Simulation summary

Formula; Symmetry; Functional; Density ρ [g/cc]; Energy relative to competing phases [meV per atom]; Cohesive energy (E_coh) [eV per atom]
SnAg₃Te₃; P2₁/c; r2SCAN+rVV10; 6.40; 120; 2.96